According to LDA, F6 Re1 Sr1 (Fm-3m) (remark: doubtful: it includes the strain energy of another functional's geometry) has a ΔHf of -2.96 eV per atom.